Task: estimate the GGA-PBEsol result for BiSbGeO5 [Cm].
Answer: energy of mixing from Bi2GeO5 and Sb2GeO5 in the Cmc21 structure 4.620 meV/atom